First-principles data

Crystal & System & Theory & Remark & Result \\
\hline
single Ni adatom at a close-packed step of Ta(110) & - & transition-state theory on PBEsol & the same calculation in r2SCAN+rVV10 missed its lab check on barriers & single-path hop rate of a step-attached adatom along the step foot at 25 °C 6400 s⁻¹; single-path hop rate of a step-attached adatom along the step foot at 100 °C 350000 s⁻¹; single-path hop rate of a step-attached adatom along the step foot at 250 °C 3.4e+07 s⁻¹; single-path hop rate of a step-attached adatom along the step foot at 400 °C 4.2e+08 s⁻¹ \\
diamond cubic silicon & Li_i-V_Si pair, charge +1, spin 1, about C3v symmetry, nucleus: Si with 4 Si at 2.35 to 2.36 Å, 3.69 Å from the atom with the most spin, mean of 6 alike & DD-PBE0 on HSE06 geometries & - & integrated spin magnetization in the atom's Voronoi volume 0.032 electrons \\
O diffusion in bulk bcc W & - & RPBE & the same calculation in r2SCAN missed its lab check & Qd, including any defect formation 0.21 eV \\
SiH4(ads) on TaSi2(10-12) (Si-term., 7.9 CH3O/nm² preadsorbed) & periodic surface cell of 1.53 square nanometres & rev-vdW-DF2 & this method missed its lab check on clean surfaces; the surface itself rearranges; the layer rearranges into a lower form than its reference; an adsorbed state may be short-lived; it may split as it lands; the layer has a lower arrangement that the search missed; the search may have missed a lower arrangement of the layer; may include a further rebuilding of the surface; the clean surface was searched harder than the layer; it binds differently on the clean surface & change in adsorbate binding energy from the clean surface (positive = weakened, negative = strengthened) 0.61 eV \\